| Compound | Symmetry | Method | Density of states within about 0.4 eV of the Fermi energy [states/eV per atom] |
|---|---|---|---|
| rhombohedral Zr2Nb2C3 | R-3m, No. 166 | DFT-r2SCAN | 0.495 |